First-principles data

| crystal | case | functional | remark | result |
|---|---|---|---|---|
| pristine copper (111) substrate | surface Cu atom (bonded to H and 9 Cu; level with the adsorbate-free surface's top heavy atom; one of 4 alike) beside the adsorbed product of the step H2 → H* + H* (H2 dissociates at a bond to H), surface concentration Γ = 1.14 nm⁻² | RPBE ΔSCF on r2SCAN+rVV10 geometries | the product may have lower forms | Cu 2p3/2 core-level binding energy (CLBE, Fermi-level reference, aligned to one measured peak) 932.72 eV; Cu 2p3/2 CLS relative to the substrate component -0.09 eV |
| AlN(11-20) surface without adsorbates | reaction Si (adatom) + Al (top layer) → Si (top layer) + Al (adatom) (an adatom's exchange into the top layer), slab model with a 1.07 nm² lateral cell | HSE06-D3(BJ)//r2SCAN+rVV10 | not checked against measurements; its electronic state is in doubt | activation barrier 1.70 eV; activation energy for the back reaction 2.16 eV |
| rock-salt ZrN | at the r2SCAN equilibrium geometry | LAK | - | areal ballistic conductance for transport normal to the (001) plane 1.06 ×10¹⁵ S/m²; areal ballistic conductance for transport normal to the (110) plane 1.13 ×10¹⁵ S/m²; areal ballistic conductance for transport normal to the (111) plane 1.16 ×10¹⁵ S/m² |
| the reaction Ti(N(CH3)2)3Cp(NH)* + H* → Ti(N(CH3)2)2Cp(NH)* + HN(CH3)2* on N/Ti-terminated TiN(100) | - | rev-vdW-DF2 | this method puts whole depositions too far uphill | reaction energy for separately adsorbed reactants and products -1.99 eV |
| hydroxylated bixbyite Y2O3(111), with 3.1 bridging OH per nm² | band of the bend of OH bonded to three Y (the higher in wavenumber of 2 such; 6 modes per cell), 1.9 nm² cell | r2SCAN+rVV10 | such values missed their lab check in r2SCAN+rVV10 | intensity-weighted ⟨ν̃_harm⟩ 567 cm⁻¹; ν̃_harm with H replaced by ²H 422 cm⁻¹ |
| single Mg atom on suspended single-layer 1T-HfS2 with one V_S in the top face | - | r2SCAN+rVV10 | this method missed its lab check | E_sheet + E_free atom − E_sheet+atom at the most stable site 1.77 eV; most favorable site energy measured from bulk magnesium 0.04 eV; energy of the lowest-energy site referenced to the adatom on the pristine sheet -0.30 eV |
| gas-phase reaction Al(N(CH3)2)2(MeCp) → AlH(N(CH3)2)(MeCp) + CH3NCH2 | - | PBE0-D3(BJ) | - | ν‡ (magnitude of the imaginary frequency) 460 cm⁻¹; C–H distance in the transition state, breaking bond 1.86 angstrom; Al–N distance in the transition state, breaking bond 1.988 angstrom; Al–H distance in the transition state, forming bond 1.709 angstrom |
| low quartz (SiO2) | S_O–C_O, charge 0, atom: C with 1 S at 1.78 Å and 2 Si at 1.79 Å, part of the defect | r2SCAN ΔSCF | such values missed their lab check | C 1s core-level shift with respect to C_Si in the 0 charge state -9.28 eV; initial-state contribution to the C 1s core-level shift relative to substitutional C on the Si site in charge state 0 -8.00 eV; final-state component of the C 1s CLS (vs. C_Si with q = 0) -1.28 eV |
| In2O3 (Ia-3) with Ta on 3.12% of the In sites (9.5×10²⁰ cm⁻³) | periodic array of neutral dopants, site beside 6 O, at the undoped r2SCAN lattice, site symmetry 2, no spin-orbit coupling | TASK on r2SCAN geometries | not checked against measurements; another form is close in energy, and other methods may prefer it | ΔE on doping of the lowest split VBM level -0.300 eV; spectral weight of the lowest VBM-derived level 9 %; ΔE on doping of the 2nd-lowest split VBM level -0.060 eV; second-lowest-sublevel spectral weight of the split valence band edge Ev 81 % |
| vacancy-compensated Lu-doped Pca2₁ Hf0.5Zr0.5O2, Lu on 6.25% of cation sites and vacancies on 1.56% of O sites | fully relaxed, one Hf15Zr15Lu2O63 special quasirandom structure (SQS), single-domain, x_1 along the long axis and x_3 along P, with P referenced to fluorite | GGA-PBEsol | not checked against measurements | d33 piezoelectric coefficient -2.0 pm/V; d31 piezoelectric coefficient -1.7 pm/V; d32 piezoelectric coefficient -2.5 pm/V; d15 piezoelectric coefficient -2.3 pm/V; d24 piezoelectric coefficient 8.6 pm/V; effective piezoelectric coefficient d33,f of a clamped film along c -3.42 pm/V |
| bond cleavage in Mo(NH)F6* yielding Mo(NH)F5* and F* on the Mo/N-terminated (001) facet of β-phase Mo2N | - | harmonic transition-state theory on RPBE//rev-vdW-DF2 | - | log10 of the forward rate coefficient in s⁻¹ at 200 °C 12.1; log10 of the forward rate coefficient in s⁻¹ at 300 °C 12.2; log10 of the forward rate coefficient in s⁻¹ at 400 °C 12.3; log10 of the reverse rate constant in s⁻¹ at 300 °C, per site at unit coverages 0.2 |
| a-InGaZnO4 (cooling rate 3 K/ps) | O atom (bonded to 1 In and 3 Zn at 2.03 to 2.33 Å), defect-free quenched configuration #5 | HSE06 on r2SCAN geometries | such values missed their lab check; a learned potential made the glass | nuclear quadrupole coupling constant C_Q of ¹⁷O -2.41 MHz |
| splitting of the Si–O linkage of Si(NH2)2(OH)-OSiH3 (a molecular model of silicon oxynitride) by HF acting with the H3O⁺ cation in aqueous media | 1 M pre-complexed etchant, +3 explicit H2O, associative route, alternative to the lowest route found | LC-ωPBE-D3(BJ)/SMD//B3LYP-D4 | this method missed its lab check; rough, as a constrained structure stands in for a saddle | Δ‡G at 25 °C (greatest increase from the reactants or any preceding local minimum) 43.2 kJ mol⁻¹ |
| beta-Ga2O3 | N_O–N_O, charge -1, spin 1/2, on the O site with 3 Ga at a mean 1.87 Å and the O site with 3 Ga at a mean 1.87 Å, about C2h symmetry, nucleus: O with 3 Ga at 1.83 to 1.97 Å, 2.95 Å from the atom with the most spin, mean of 4 alike | HSE | this charge is never the stable one | principal component of A(¹⁷O) with the smallest absolute value -0.02 MHz; ¹⁷O A-tensor eigenvalue of intermediate magnitude -0.05 MHz; ¹⁷O HFC principal value Aii (greatest in magnitude) -3.05 MHz; core contribution to the ¹⁷O Fermi contact term 0.63 MHz |
| oxygen vacancy in amorphous indium–gallium–zinc oxide (In:Ga:Zn atomic ratio 1:2:1) | sample #8 (171 atoms), Fermi level at the CBM, relative to ½O2 | r²SCAN | a learned potential made the glass; not checked against measurements | minimum formation energy among the sites for charge 0 2.69 eV |
| Si3Ge (P-4m2) with Al on 1.04% of the Si sites (3.8×10²⁰ cm⁻³) | ordered alloy, periodic array of neutral dopants, site beside 2 Si and 2 Ge, at the undoped r2SCAN lattice, site symmetry mm2, no spin-orbit coupling | TASK on r2SCAN geometries | the same calculation in HSE06 missed its lab check; another form is close in energy, and other methods may prefer it | optical effective mass along c of the undoped host in the rigid-band approximation at the same hole concentration 0.293 m₀; Drude optical mass transverse to c for the rigid valence bands of the undoped host with the same number of holes 0.296 m₀ |
| alpha-GaN | Ru_i migration, path: the lowest for long-range travel within one plane, charge +2 | HSE | a change of spin could lower the barrier; not checked against measurements | minimum eigenvalue of ΔPij = Pij(saddle) − ⟨Pij(ground state)⟩, averaged over orientations, P being the elastic dipole tensor (positive for expansion) 3.1 eV; ΔP2 (ΔP1 ≤ ΔP2 ≤ ΔP3), principal values of the saddle-point elastic dipole minus the orientation-averaged ground-state dipole, positive = expansive 9.6 eV; highest principal value of the activation elastic dipole tensor (saddle point minus orientation-averaged ground state, positive for expansion) 18.9 eV |
| tetragonal Hf0.5Zr0.5O2 in P42/nmc with non-compensating O vacancies at 1.56% of the O sites | fully relaxed, single Hf16Zr16O63 SQS | r2SCAN+rVV10 | this method missed its lab check | energy difference from the polar Pca2_1 phase, E − E(Pca2_1) 51.3 meV per formula unit |
| two-atom system of uncharged Li and Bi in free space | head-on impact, CM-frame energies, lowest electronic state obtained | scalar-relativistic MP2 | not checked against measurements | turning-point distance for a collision energy of 300 eV 0.573 angstrom; turning-point distance for a collision energy of 1000 eV 0.3696 angstrom; turning-point distance for a collision energy of 3000 eV 0.2299 angstrom |
| the aqueous equilibrium C3H7NO2 ⇌ C3H6NO2⁻ + H⁺ | ligand, in any protonation state: L-alaninate | r2SCAN-D4/SMD//B3LYP-D4 with 12 explicit outer waters | the method's mean absolute error on like measurements is 2.0 log units | −log Ka at 25 °C 8.4 |
| Si(110) with a monolayer of H (one on each outermost Si atom) | etch step (*Si)(*SiH)SiF2 + HF(g) + H2O(g) → (*SiH)SiF3 + *SiH + H2O(g) (HF breaking the Si-Si back bond, with H2O as the proton's relay; once the site has reacted with 1 HF), simulation box with 1.25 nm² in-plane area | r2SCAN+rVV10 | - | interatomic distance between the newly bonded Si and F atoms in the product 1.58 angstrom; interatomic distance between the newly bonded Si and H atoms in the product 1.49 angstrom |
| bare Si0.5Ge0.5(100) slab whose surface dimers are buckled with p(2×2) periodicity | AsH3 adsorbed, 1.22 nm² of surface per supercell | r2SCAN+rVV10 | one random arrangement of the alloy | dipole moment change per cell upon adsorption (positive end outward = positive) 0.46 e Å; zero-point vibrational energy correction to E_ads 0.07 eV; harmonic entropy change of adsorption, ΔS_ads(250 °C, 1 bar) -141 J/(mol K) |
| the reaction Si2Cl6* → 2 SiCl3* on Si-terminated IrSi(011) (axes b < a < c) | - | RPBE//rev-vdW-DF2 | only an estimate, as no saddle converged; the reactant is unbound in this method, so this means little | forward barrier Ea,fwd, referenced to the adsorbed reactant 1.14 eV |
| hydroxylated monoclinic HfO2(-111), with 2.3 terminal OH and 2.3 bridging OH per nm² | surface O atom (bonded to 3 Hf, and to Hf of the adsorbate; 1.3 Å below the adsorbate-free surface's top heavy atom) beside the adsorbed product of the step O-Hf(OMe)3* + H2O → O-Hf(OH)(OMe)2* + MeOH (earlier: Hf(OMe)4 monomer binds at O-H and loses OMe as MeOH), coverage 0.76 per nm² | r2SCAN on r2SCAN+rVV10 geometries | the product may have lower forms | O Bader charge (ground state) -1.36 e; Bader charge of O with the core hole (hole charge included) -0.82 e |
| clean (0001) surface of ruthenium | reaction Ru(dmbd)(CO)3 → Ru(dmbd)(CO)2* + CO* (Ru(dmbd)(CO)3 = tricarbonyl(2,3-dimethylbutadiene)ruthenium) at a full inhibitor layer of (dimethylamino)trimethylsilane (bound by SiMe3(NMe2) → SiC5H14N* + ½ H2; 1.9 per nm²), less one molecule per cell,, surface cell area 1.57 nm², p = 10 Pa | transition-state theory on rev-vdW-DF2//r2SCAN+rVV10 | not checked against measurements; from a constrained structure, not a true saddle; with estimated vibrations | Ea(from adsorbed state, 250 °C) in the Arrhenius rate law 0.16 eV; lg(k/s⁻¹) for the reaction starting from the adsorbed state, 250 °C 11.6; log10(k_−1/s⁻¹) for the reverse step at 250 °C 8.5; log10(r_fwd / s⁻¹) per site at 250 °C, reverse reaction neglected 4.1 |
| gas-phase dissociative ionization e⁻ + Ir(iPr-amd)(CO) → Ir(iPr-amd) + CO⁺ + 2 e⁻ | iPr-amd: N,N'-diisopropylacetamidinato | ωB97M-V//ωB97X-D3(BJ) | not checked against measurements | thermochemical threshold at 0 K 17.21 eV |
| perovskite (BaTiO3)_8 cell with 1 Ba missing and Nb occupying 2 of the Ti positions | energetically preferred among the configurations studied, no residual stress, space group No. 8 (Cm), a ≤ b ≤ c (pseudocubic), monodomain at 0 K with strain held fixed | GGA-PBEsol | the same calculation in r2SCAN+rVV10 missed its lab check; the cell is polar, so this may be a frozen ferroelectric's response | differential permittivity along c averaged over fields from −1 to +1 MV/cm 96.6; change in c-axis polarization on applying 1 MV/cm along c with the stiffer polarity 6.40 μC cm⁻²; energy-storage density W at E = 1 MV/cm (E ∥ c, stiffer polarity) 2.81 J/cm³; change in c-axis polarization on applying 1 MV/cm along c with the softer polarity 10.53 μC cm⁻²; energy storage density at 1 MV/cm in the softer direction along the c axis 4.74 J/cm³ |
| orthorhombic antipolar Hf0.5Zr0.5O2 (space group No. 61, Pbca) containing germanium on 6.25% of its cation sites | on a (001) polar-phase template at 0% epitaxial strain, in its own energetically favored orientation, one Hf15Zr15Ge2O64 quasirandom configuration | HSE06 on r2SCAN+rVV10 geometries | not checked against measurements | ΔE_HOMO relative to the polar Pca2_1 film, aligned at the anions 0.13 eV; conduction band edge relative to that of the polar Pca21 film, with levels aligned at the anions -0.34 eV |
| Ga dangling bond (backed by two As and one O) with added H near the interface of Al2O3 on cation-terminated In0.5Ga0.5As(001) | depth 0.3 Å in In0.5Ga0.5As from interface 2, between its lower cation-terminated (001) face and Al2O3 | r²SCAN | one site in one model; a lower structure may be missing; not checked against measurements | binding energy of H relative to a free H atom (positive if bound), charge state 0 before and after binding 3.02 eV; binding energy (BE) relative to gas-phase atomic H (EF − E_VBM = 0 in In0.5Ga0.5As, positive means bound) 2.15 eV; H binding energy Eb (free-atom reference, positive if bound, EF at In0.5Ga0.5As midgap) 2.25 eV; energy gain on capture of a neutral H atom from vacuum (Fermi level at the In0.5Ga0.5As conduction-band minimum, positive if exothermic) 2.35 eV |
| SiCl2 adsorbed on δ-Ni2Si(100) (b < a < c setting) with Ni termination | - | detailed balance with unit sticking on optB88-vdW//rev-vdW-DF2 | the same calculation in rev-vdW-DF2 missed its lab check on binding energies | log10 of the thermal desorption rate constant k_des in s⁻¹ at 200 °C -9.3; log10 of the thermal desorption rate constant k_des in s⁻¹ at 300 °C -4.7; log10 of the thermal desorption rate constant k_des in s⁻¹ at 400 °C -1.5 |
| the gas-phase reaction SiH → Si + H | - | a collision-limit estimate on ωB97M-V//PBE0-D3(BJ) | not checked against measurements | log10 k∞ (s⁻¹), upper bound, 200 °C -18.4; log10 k∞ (s⁻¹), upper bound, 300 °C -12.6; log10 k∞ (s⁻¹), upper bound, 400 °C -8.4 |
| two-atom system of uncharged H and Br in free space | head-on impact, CM-frame energies, lowest electronic state obtained | scalar-relativistic Hartree-Fock | not checked against measurements | turning-point distance for a collision energy of 1000 eV 0.1702 angstrom; turning-point distance for a collision energy of 3000 eV 0.0887 angstrom |